Simulation summary

r²SCAN gives Ba2SrGe2 (C2/c) an imaginary part of the interband dielectric function at 0.5 eV of 8.0, an imaginary part of the interband dielectric function at 0.75 eV of 10, an imaginary part of the interband dielectric function at 1 eV of 9.7, an imaginary part of the interband dielectric function at 1.25 eV of 10, an imaginary part of the interband dielectric function at 1.5 eV of 9.3 and an imaginary part of the interband dielectric function at 2 eV of 12.
r²SCAN predicts that SrRh2SnSb (P4/nmm) has an imaginary part of the interband dielectric function at 3 eV of 7.4 and an imaginary part of the interband dielectric function at 5 eV of 6.9.
r²SCAN gives Hf3Zr2Ge3 (P63/mcm) an imaginary part of the interband dielectric function at 3 eV of 15 and an imaginary part of the interband dielectric function at 5 eV of 11.
r²SCAN predicts that LaCu3Ga2 (Cmmm) has an imaginary part of the interband dielectric function at 3 eV of 11 and an imaginary part of the interband dielectric function at 5 eV of 9.7.
r²SCAN gives Ce6Pd6P17 (I-43m) an imaginary part of the interband dielectric function at 3 eV of 16 and an imaginary part of the interband dielectric function at 5 eV of 9.4.
r²SCAN predicts that Sr3YPd8 (R3m) has an imaginary part of the interband dielectric function at 3 eV of 11 and an imaginary part of the interband dielectric function at 5 eV of 5.8.
r²SCAN gives BaPd5Ga2 (Immm) an imaginary part of the interband dielectric function at 0.5 eV of 35, an imaginary part of the interband dielectric function at 0.75 eV of 33, an imaginary part of the interband dielectric function at 1 eV of 25, an imaginary part of the interband dielectric function at 1.25 eV of 24, an imaginary part of the interband dielectric function at 1.5 eV of 22 and an imaginary part of the interband dielectric function at 2 eV of 22.
r²SCAN gives CaLaMg2 (P4/mmm) an imaginary part of the interband dielectric function at 0.5 eV of 57, an imaginary part of the interband dielectric function at 0.75 eV of 39, an imaginary part of the interband dielectric function at 1 eV of 29, an imaginary part of the interband dielectric function at 1.25 eV of 23, an imaginary part of the interband dielectric function at 1.5 eV of 21 and an imaginary part of the interband dielectric function at 2 eV of 14.
r²SCAN+rVV10 gives Sn4Bi (P21/c) an imaginary part of the interband dielectric function at 3 eV of 9.3 and an imaginary part of the interband dielectric function at 5 eV of 2.7.
r²SCAN gives Y2PtB10 (Pbam) an imaginary part of the interband dielectric function at 0.5 eV of 35, an imaginary part of the interband dielectric function at 0.75 eV of 21, an imaginary part of the interband dielectric function at 1 eV of 17, an imaginary part of the interband dielectric function at 1.25 eV of 12, an imaginary part of the interband dielectric function at 1.5 eV of 12 and an imaginary part of the interband dielectric function at 2 eV of 11.
r²SCAN gives Li2SrAg2Sb2 (R-3m) an imaginary part of the interband dielectric function at 3 eV of 12 and an imaginary part of the interband dielectric function at 5 eV of 7.9.
r²SCAN predicts that Mg6RhZn (I4/mmm) has an imaginary part of the interband dielectric function at 0.5 eV of 71, an imaginary part of the interband dielectric function at 0.75 eV of 51, an imaginary part of the interband dielectric function at 1 eV of 39, an imaginary part of the interband dielectric function at 1.25 eV of 31, an imaginary part of the interband dielectric function at 1.5 eV of 31 and an imaginary part of the interband dielectric function at 2 eV of 23.
r²SCAN predicts that Ba3Pd4Cu4 (I-43m) has an imaginary part of the interband dielectric function at 3 eV of 11 and an imaginary part of the interband dielectric function at 5 eV of 4.7.
r²SCAN predicts that MgNiIrZn (F-43m) has an imaginary part of the interband dielectric function at 0.5 eV of 26, an imaginary part of the interband dielectric function at 0.75 eV of 36, an imaginary part of the interband dielectric function at 1 eV of 38, an imaginary part of the interband dielectric function at 1.25 eV of 29, an imaginary part of the interband dielectric function at 1.5 eV of 22 and an imaginary part of the interband dielectric function at 2 eV of 17.
r²SCAN gives Hf4SiC2 (Cmcm) an imaginary part of the interband dielectric function at 0.5 eV of 43, an imaginary part of the interband dielectric function at 0.75 eV of 23, an imaginary part of the interband dielectric function at 1 eV of 23, an imaginary part of the interband dielectric function at 1.25 eV of 23, an imaginary part of the interband dielectric function at 1.5 eV of 17 and an imaginary part of the interband dielectric function at 2 eV of 12.
r²SCAN predicts that La2Ag3Au4 (Fmmm) has an imaginary part of the interband dielectric function at 0.5 eV of 87, an imaginary part of the interband dielectric function at 0.75 eV of 45, an imaginary part of the interband dielectric function at 1 eV of 31, an imaginary part of the interband dielectric function at 1.25 eV of 25, an imaginary part of the interband dielectric function at 1.5 eV of 19 and an imaginary part of the interband dielectric function at 2 eV of 13.